B6P5N (space group Cm) by DFT-PBEsol => electron effective mass 0.34 m₀
HfSSe (space group C2/m), +0.75% shear strain between [010] and [001] by optB88-vdW (remark: doubtful) => electron effective mass 0.46 m₀
hafnium germanate (space group P-4m2) by revTPSS => electron effective mass 0.25 m₀
SnSiGe2O8 (space group C2/c) by DFT (r2SCAN) => electron effective mass 0.28 m₀
CaZrCSe (space group P3m1) by DFT-PBE (remark: doubtful) => electron effective mass 1.64 m₀
HfTiSnSiO8 (space group I-4m2), under an applied pressure of 8 GPa by DFT-PBEsol => electron effective mass 2.03 m₀
MoTe2, sheet by DFT-PBEsol (remark: doubtful) => electron effective mass 0.58 m₀
dicesium carbonate (space group P63/mcm) by DFT (r2SCAN) => electron effective mass 0.59 m₀
CdZnTe2 (space group Cm) by DFT (r2SCAN) => electron effective mass 0.10 m₀
YScTa2O8 (space group P2), uniaxial ε_[010] = +1.6%, ε_⊥ = 0 by DFT-PBEsol (remark: doubtful) => electron effective mass 1.89 m₀
Rb2AgSbCl6 (space group Fm-3m), +1.2% biaxial strain in the (111) plane by DFT (r2SCAN) => electron effective mass 0.36 m₀
Sc3InAlN5 (space group I4mm), (110) plane strained biaxially by +3%, remaining dimensions unchanged by DFT-PBE => electron effective mass 0.27 m₀
Pb2MgMoO6 (space group I4/m) by DFT-PBE => electron effective mass 1.02 m₀
PbGe3Si2N8 (space group Pm), -3.6% uniaxial strain along [010], other dimensions held by PW91 => electron effective mass 0.38 m₀
SrPbTi2O6 (space group I4mm), constrained to the BaSrTi2O6 lattice by DFT-PBEsol (remark: doubtful) => electron effective mass 0.67 m₀
SnZn3O4 (space group P3m1) by DFT (LDA) (remark: doubtful: the gap is so narrow that the bands may be inverted) => electron effective mass 0.55 m₀
Y2In3N5 (space group Immm) by DFT (r2SCAN) => electron effective mass 0.10 m₀
Ga3AlP4 (space group P3m1), constrained to the Ga3AlAs4 lattice by DFT (r2SCAN) => electron effective mass 0.13 m₀
Mg3ZrSn2O9 (space group P-3m1) by DFT-PBE => electron effective mass 0.31 m₀
MgCd3ZnTe5 (space group Cm), (001) plane strained biaxially by +2%, remaining dimensions unchanged by DFT (r2SCAN) => electron effective mass 0.11 m₀
Cd6S5Se (space group P3m1) by DFT-PBEsol => electron effective mass 0.10 m₀
AuAlCl4 (space group C2/m), under an applied pressure of 4 GPa by PBE+D3(BJ) => electron effective mass 0.43 m₀
Li2NbBiO6 (space group R3), +2% [0001] uniaxial strain by LAK => electron effective mass 0.70 m₀
orthorhombic lanthanum orthotantalate, (001) plane strained biaxially by +1.5%, remaining dimensions unchanged by DFT (LDA) => electron effective mass 1.22 m₀